| Compound | Space group | Theory | Result |
|---|---|---|---|
| Y3Os | Pnma | r2SCAN meta-GGA | volume 26.9 Å³/atom |
| gamma''-Ni3Nb | I4/mmm | r2SCAN meta-GGA | resistivity times mean free path along worst axis 17.9 ×10⁻¹⁶ Ω m² |
| InBa2GeSe5 | Cmc2_1 | r²SCAN+rVV10 | nearest neighbours (Ge–Se) 2.41 Å; nearest neighbours (In–Se) 2.56 Å; nearest neighbours (Ba–Se) 3.25 Å |
| MnNa4Ge2Se6 | C2 | r2SCAN meta-GGA | nearest neighbours (Ge–Se) 2.35 Å; nearest neighbours (Mn–Se) 2.75 Å; nearest neighbours (Na–Se) 2.94 Å |